DFT results

Formula; Space group; Theory; Relative energy vs. the I-42m ordering with 100% heteroatomic pairs [meV/atom]
Na2ZnSnSe4; Fmm2, orthorhombic; SOGGA; 17.67